First-principles data

The reaction O-Ga(NMe2)2* + NH3 → O-Ga(NH2)(NMe2)* + HNMe2 (co-reactant's ligand exchange; following O-H* + Ga(NMe2)3 → O-Ga(NMe2)2* + HNMe2; the grafted Ga is bonded to one O and one OH of the surface) on α-cristobalite SiO2(101) with 4.9 single silanols per nm² (1.63 nm² cell) was studied in rev-vdW-DF2//r²SCAN+rVV10 (remark: r2SCAN+rVV10 missed its lab check on barriers; a barrierless path may exist; a higher saddle may lie on the way; the saddle covers only a later part of the step), where its activation barrier (from the adsorbed state) equals 0.08 eV and its transition-state energy (relative to the separated reactants) equals -0.69 eV.